HfCoAl5 (space group P4/mmm, tetragonal), neutral Al vacancy (V_Al) (11-fold site), 28-atom supercell by DFT-LDA → density of states within about 0.4 eV of the Fermi level 0.344 states/eV per atom
Au5Cu3Sn8 (space group P-3m1), Bi substituting for Sn (site 4 of 4), 1 in 24 by HSE06 hybrid DFT (remark: doubtful: it includes the strain energy of another functional's geometry) → substitution energy 0.28 eV